First-principles data

melt-quenched amorphous InGaZnO$_{4}$ (quench rate 3 K/ps), O atom (neighbours Ga at 1.84 Å (which has 4 O), Zn at 1.99 Å (4 O), Zn at 2.07 Å (5 O), Zn at 2.31 Å (5 O); 2.62 Å from the defect) at interstitial H (charge 0; as H on metal; nearest metals Zn at 1.7 Å, Ga at 2.1 Å, Ga at 2.6 Å, In at 2.9 Å and In at 3.3 Å) | r²SCAN (remark: a learned potential made the glass; the structure isn't a minimum in HSE06; this form is never the stable one in HSE06) | isotropic ¹⁷O hyperfine coupling: -26.7 MHz | principal ¹⁷O hyperfine value (smallest in size): -10.1 MHz | principal ¹⁷O hyperfine value (middle in size): -10.5 MHz | principal ¹⁷O hyperfine value (largest in size): -59.5 MHz